Simulation summary

DFT (PBE) gives Zn incorporated on the Al sublattice (ZnAl) in RhCuAl₄ (I422) (1 in every 16 substituted) a lattice constant a of 6.030 angstrom, a c of 5.080 angstrom, a ⟨dNN⟩ (dopant site, 15-fold coordination) of 2.979 angstrom and a ΔV_atom/V_atom of 0.012 %.
DFT (PBE) gives CuAl₇ (Cmmm) a lattice constant a of 7.870 angstrom, a lattice parameter b of 11.52 angstrom, a c of 2.801 angstrom, a density of 3.300 g/cm^3, a nearest-neighbor distance averaged over all atoms of 2.739 angstrom and a closest atom–atom distance of 2.707 angstrom.
DFT (r2SCAN) predicts that Cs incorporated on the Ba sublattice (CsBa) in barium hexaboride (BaB₆) (Pm-3m) (1 in every 4 substituted) has a lattice constant a of 4.287 angstrom, a ⟨dNN⟩ (dopant site, 24-fold coordination) of 3.156 angstrom and a ΔV_atom/V_atom of 1.307 %.
DFT (PBE) predicts that Se incorporated on the P sublattice (SeP) (site 4 of 4) in Al₃P₂As (P3m1) (1 in every 16 substituted) has a lattice constant a of 3.955 angstrom, a c of 19.35 angstrom, a ⟨dNN⟩ (dopant site, 4-fold coordination) of 2.552 angstrom and a ΔV_atom/V_atom of 0.588 %.
DFT (PBE) predicts that F incorporated on the O sublattice (FO) in rutile-type silicon dioxide (doped with 12.5% fluorine) has a lattice constant a of 4.470 angstrom, a c of 2.771 angstrom, a ⟨dNN⟩ (dopant site, 3-fold coordination) of 2.040 angstrom and a ΔV_atom/V_atom of 12.64 %.
DFT (PBEsol) predicts that a (100) thin film of titania (TiO₂) (around 14 Å in thickness) has a lattice constant a of 2.943 angstrom, a lattice parameter b of 4.594 angstrom, a nearest-neighbor distance averaged over all atoms of 1.870 angstrom and a vertical distance between the top and bottom atoms of 13.42 angstrom.
DFT (PBE) predicts that Zn substituting for Mg (site 2 of 2) in Mg3FeB8 (Cmmm) (1 in 6) has a lattice constant a of 6.746 angstrom, a lattice parameter b of 10.51 angstrom, a c of 3.023 angstrom, a ⟨dNN⟩ (dopant site, 12-fold coordination) of 2.443 angstrom and a ΔV_atom/V_atom of -0.066 %.
DFT (PBEsol) predicts that CrW₃C₂N₂ (Fmm2) (ε_biaxial = -2.4%, strain plane (001) in the ordered-cell basis) has a lattice constant a of 5.409 angstrom, a lattice parameter b of 5.530 angstrom and a c of 9.995 angstrom.